{"compound": "GaCoNb", "space_group": "P-62m", "method": "SevenNet-0 (machine-learned potential)", "remark": "doubtful: it relaxed to a cell whose proportions differ from the given one's by over 8%", "formation energy [eV/atom]": -0.34}
{"compound": "Rb2Pb2PAs", "space_group": "P3m1", "method": "GGA-PBEsol", "volume [Å^3/atom]": 33.5}
{"compound": "Co5Ti3", "space_group": "Cmmm", "method": "r²SCAN", "remark": "doubtful: it includes the strain energy of another functional's geometry", "formation energy [eV/atom]": -0.26}
{"compound": "RuSr2S4", "space_group": "I4/mmm", "system": "at 4 GPa", "method": "vdW-DF-cx", "computed VBM–CBM gap [eV]": 0.00}
{"compound": "Ag2TeI6", "space_group": "R-3", "method": "HSE06+D3", "computed Eg (direct) [eV]": 2.339, "modulus of rigidity (Hill average) [GPa]": 5.24, "VRH Young's modulus [GPa]": 13.56, "C11 [GPa]": 28.96, "C12 [GPa]": 13.39, "C13 [GPa]": 5.01}
{"compound": "Cu2Y2Te", "space_group": "P-6m2", "method": "GGA-PBEsol", "computed VBM–CBM gap [eV]": 0.00}
{"compound": "ordered La4ScSbSe0.5S1.5", "space_group": "C2/m", "method": "r²SCAN", "average Sc-site bond length (6 nearest neighbors) [Å]": 3.339}
{"compound": "ZnMnSrP", "space_group": "P4/nmm", "method": "r²SCAN", "magnetization M [μB per atom]": 0.41}